{"formula": "Ca2 Ga2 Ge1 O7", "sg": "P21", "xc": "r²SCAN", "mean atomic volume [Å^3/atom]": 13.5}
{"formula": "Cu1 Ga5 O8(1 0 0) surface", "sg": "F-43m", "xc": "r²SCAN", "work function Φ [eV]": 3.76}
{"formula": "ordered CdSnSb1.5As0.5(3 1 -1) surface", "sg": "C2", "xc": "RPBE", "specific surface energy [J/m²]": 0.25}
{"formula": "ordered Hf0.8Ti0.2N", "sg": "R-3m", "case": "Se interstitial (Se_i)", "xc": "r²SCAN", "remark": "with the framework broken", "Eb of one added Se atom [eV]": -6.51}
{"formula": "Na2 Se4 Sn1 Zn1", "sg": "I-4", "xc": "HSE06", "mean atomic volume [Å^3/atom]": 28.8}
{"formula": "Bi1 Er1 O3", "sg": "Ibca", "xc": "HSE06", "mean atomic volume [Å^3/atom]": 15.7}
{"formula": "Cr1 Ni6 Zn1", "sg": "P4/mmm", "xc": "r²SCAN", "crystal density [g/cc]": 8.91, "energy relative to the most stable decomposition products [meV/atom]": 2, "E_coh per atom [eV/atom]": 4.17, "density of states at the Fermi level [per eV per atom]": 0.90}
{"formula": "Pt5 Si1 Zn1(0 0 1) surface", "sg": "P4/mmm", "xc": "r²SCAN", "specific surface energy [J/m²]": 1.73}
{"formula": "La1 Ni2 O6 Sb1", "sg": "P-1", "xc": "r²SCAN+U+rVV10", "crystal density [g/cc]": 6.76, "energy relative to the most stable decomposition products [meV/atom]": 106}
{"formula": "Ba1 O6 W2", "sg": "C2/m", "xc": "HSE06 with spin-orbit coupling where it matters, at 300 K", "HSE06 electron DOS mass [m_e]": 8.44}
{"formula": "Hf2 N3 Ti1", "sg": "I4/mmm", "case": "ion: H, by: interstitial, directions: 1", "xc": "r²SCAN (on a learned potential's structures, which DFT didn't relax again where its forces were small, with any size correction from that potential's own relaxations)", "diffusion barrier of interstitial hydrogen along the most favourable path [eV]": 1.12}
{"formula": "NaGa3Ge", "sg": "I4mm", "xc": "r²SCAN+rVV10", "mean atomic volume [Å^3/atom]": 20.0}
{"formula": "Cu3 La1 Si2", "sg": "C2/m", "xc": "RPBE", "remark": "+1.55 eV on another face", "ΔE_H* − ΔE_S* (RPBE) [eV]": 1.81}
{"formula": "Al2 S8 Zn5", "sg": "I-4m2", "case": "Ag dopant on a Zn site (Ag_Zn)", "xc": "the study of a defect in DD-RSH-CAM (with r²SCAN's lattice and size correction)", "EC − ED (DD-RSH-CAM) [eV]": 3.17, "EA − E_VBM of the defect (DD-RSH-CAM) [eV]": 1.22, "DD-RSH-CAM depth of the defect's deepest level from the nearer band edge [eV]": 1.22}
{"formula": "B1 La3 N2 O3", "sg": "Pnma", "xc": "HSE06", "computed smallest direct band-gap energy Eg,dir [eV]": 2.15}
{"formula": "H2 In1 La2", "sg": "I4/mmm", "case": "neutral missing La atom (v_La), La-rich", "xc": "r²SCAN", "formation energy E_f [eV]": 3.09}